DFT results

We ran transition-state theory on rev-vdW-DF2//r2SCAN+rVV10 on the etch step (*O)Si(OH)3 + H2O(g) + NH3(g) → *OH + NH3(g) + Si(OH)4(g) (H2O breaking the last Si-O back bond, with NH3 as the proton's relay; once the site has reacted with 2 H2O) on amorphous SiO2 with 4.1 OH per nm² (at the Si that starts bonded to O at 1.60, O at 1.61, O at 1.63 and O at 1.64 Å, whose 1.63 Å bond breaks, 1.45 nm² cell) (remark: r2SCAN+rVV10 missed its lab check on barriers; a higher saddle may lie on the way; one patch of a glass that a learned potential made; one site of one small amorphous model; the products lie above the transition state; the reference surface relaxed to a lower form; the surface is metastable, as it has a lower form) and found that its log10 of the rate constant of crossing the barrier in s⁻¹ (from the adsorbed state, 25 °C) is -7.9, its log10 of the rate constant of crossing the barrier in s⁻¹ (from the adsorbed state, 250 °C) is 0.7 and its log10 of the rate constant of crossing the barrier in s⁻¹ (from the adsorbed state, 600 °C) is 5.2.